Computed values

Formula  Space group  System  Functional  Remark  Result
(101)-oriented tetragonal spinel CuMn2O4 surface  -  terminated by a half-occupied layer of Mn over Cu  r2SCAN meta-GGA  -  direction-averaged surface stress (tensile positive) -0.5 N/m
SrCuF4  I4/mcm  (101) surface, ending in F over Sr and, on the other side, ending in F over Cu  r2SCAN meta-GGA  -  mean surface energy γ 0.66 J m⁻²; energy of occupied surface states above the valence band maximum 0.13 eV; unoccupied surface-state depth (E_c − E_ss) 0.32 eV; average tensile surface stress (τ_11 + τ_22)/2 0.2 N/m
(001)-oriented FeSn(PO4)2 surface  P21/m, monoclinic  terminated by O over P  r²SCAN+U  -  direction-averaged surface stress (tensile positive) 1.0 N/m
wurtzite BeO  P63mc, hexagonal  interstitial H (H_i)  HSE06 hybrid DFT  -  M_tot (q = +1) 0 μ_B; M_tot (q = -1) 0 μ_B
TiPd2  I4/mmm, tetragonal  neutral vacant Pd site (Va_Pd), Pd-rich limit  r2SCAN meta-GGA  -  ΔE_f 1.7 eV
Na14Mn2O9  P-3, trigonal  Na vacancy hopping, ion charge: 1, path: the easiest that leads in all three directions  r²SCAN+U on a learned potential's paths  -  migration energy for three-dimensional diffusion 0.72 eV
(001)-oriented Y2Ru2Si2C surface  C2/m, monoclinic  terminated by a half-occupied layer of C over Y  r2SCAN meta-GGA  -  workfunction 3.2 eV
ZnSn2O5  Cmcm, orthorhombic  Er on the Zn site (Er_Zn)  r²SCAN with HSE06 band edges  4f levels left out  (+/0) level relative to the valence band maximum 2.72 eV; (+/0) level's depth below the conduction band minimum 0.02 eV
NbTe5  Cmcm, orthorhombic  -  r²SCAN+rVV10  -  exfoliation energy 17.3 meV Å⁻²; energy of exfoliation 77 meV/atom; monolayer density of states at the Fermi level 0.36 per eV per atom; monolayer work function 4.45 eV; layer height h from lowest to highest nucleus 5.10 Å
(001)-oriented TaVO4 surface  P21/c, monoclinic  terminated by 2 O over TaV  r²SCAN+U  -  local moment on the vanadium atoms nearest the surface 1.47 μ_B
InGa3N4  P-43m, cubic  N interstitial (N_i)  HSE06 hybrid DFT  -  (2+/+) level relative to the valence band maximum 0.66 eV; (2+/+) level's depth below the conduction band minimum 1.48 eV; (+/0) level relative to the valence band maximum 1.65 eV; (+/0) level's depth below the conduction band minimum 0.49 eV
Sr3ScP3  P21/c  Tb on Sr's site, site 4e at 0.31 0.74 0.79, in the growth that favours it most  r²SCAN+rVV10 with HSE06 band edges  further charges may be stable  formation energy at the VBM for charge state +1 -0.76 eV; formation energy at the VBM for charge state -1 3.89 eV
alpha-Al2O3  R-3c, rhombohedral  Zn on the Al site (Zn_Al)  HSE06 hybrid DFT  -  (+/0) level relative to the valence band maximum 0.56 eV; (+/0) level's depth below the conduction band minimum 7.55 eV; (0/−) level relative to the valence band maximum 1.02 eV; (0/−) level's depth below the conduction band minimum 7.09 eV
BiI3  R-3, rhombohedral  -  HSE06 hybrid DFT  -  theoretical bandgap in the monolayer limit 3.27 eV
Y2ScN3  Immm, orthorhombic  vacant N site (Va_N), Wyckoff 4j, (x, y, z) = (0.5, 0, 0.16), defect E_f minimized over growth conditions  r²SCAN with HSE06 band edges  further charges may be stable; By its imaginary polar vibration the perfect crystal would distort at 0 K, and these numbers are for the undistorted form; Its formation energy is below zero at every Fermi level, so either the crystal takes up this defect in bulk, or a competing phase that would limit it isn't listed  formation energy at the VBM for charge state +3 -3.07 eV; formation energy at the VBM for charge state +2 -2.80 eV
Sr2Bi2O7  Imma  interstitial H  HSE06 hybrid DFT  -  (+/0) level relative to the valence band maximum 1.66 eV; (+/0) level's depth below the conduction band minimum 0.01 eV